First-principles data

Formula	Space group	Method	Remark	Formation energy referenced to the P-421m phases of Ba2CuGe2O7 and Ba2MgGe2O7 [meV atom⁻¹]
Ba4MgCuGe4O14	P-4	HSE06	doubtful: it includes the strain energy of another functional's geometry	0.553